## NiTiP(210) [Pnma]
PET-MAD results
transition-state energy for splitting NH3 by a learned potential, which relaxed the structures: -0.12 eV
adsorption energy of whole NH3 by a learned potential, which relaxed the structures: -1.26 eV
energy of NH3's fragments side by side by a learned potential, which relaxed the structures: -1.42 eV

## AuLi₂Na(111) [Fm3̄m]
PET-MAD results
transition-state energy for splitting NH3 by a learned potential, which relaxed the structures: 0.68 eV
adsorption energy of whole NH3 by a learned potential, which relaxed the structures: -0.58 eV
energy of NH3's fragments side by side by a learned potential, which relaxed the structures: -0.88 eV

## Zn₃Th₂Sb₃N₂(001) [Imm2]
PET-MAD results
transition-state energy for splitting NH3 by a learned potential, which relaxed the structures: 1.14 eV
adsorption energy of whole NH3 by a learned potential, which relaxed the structures: -0.91 eV
energy of NH3's fragments side by side by a learned potential, which relaxed the structures: 0.18 eV

## ZnBa₂Sb₂(100) [Ibam]
PET-MAD results
transition-state energy for splitting NH3 by a learned potential, which relaxed the structures: 0.87 eV
adsorption energy of whole NH3 by a learned potential, which relaxed the structures: -0.61 eV
energy of NH3's fragments side by side by a learned potential, which relaxed the structures: 0.32 eV

## SnMgLaSb(102) [P4/nmm]
PET-MAD results
transition-state energy for splitting NH3 by a learned potential, which relaxed the structures: -0.45 eV
adsorption energy of whole NH3 by a learned potential, which relaxed the structures: -1.25 eV
energy of NH3's fragments side by side by a learned potential, which relaxed the structures: -1.78 eV

## Ag₂Na(111) [Fd3̄m]
PET-MAD results
transition-state energy for splitting NH3 by a learned potential, which relaxed the structures: 0.69 eV
adsorption energy of whole NH3 by a learned potential, which relaxed the structures: -0.57 eV
energy of NH3's fragments side by side by a learned potential, which relaxed the structures: -0.10 eV

## YCoC [P42/mmc], (101) surface
PET-MAD results
transition-state energy for splitting NH3 by a learned potential, which relaxed the structures: -0.48 eV
adsorption energy of whole NH3 by a learned potential, which relaxed the structures: -1.14 eV
energy of NH3's fragments side by side by a learned potential, which relaxed the structures: -1.89 eV

## CaZn2 [Imma], (011) surface
PET-MAD results
transition-state energy for splitting NH3 by a learned potential, which relaxed the structures: 0.31 eV
adsorption energy of whole NH3 by a learned potential, which relaxed the structures: -0.82 eV
energy of NH3's fragments side by side by a learned potential, which relaxed the structures: -0.74 eV

## CoY₂Ge₂(001) [C2/m]
PET-MAD results
transition-state energy for splitting NH3 by a learned potential, which relaxed the structures: -0.30 eV
adsorption energy of whole NH3 by a learned potential, which relaxed the structures: -1.16 eV
energy of NH3's fragments side by side by a learned potential, which relaxed the structures: -1.03 eV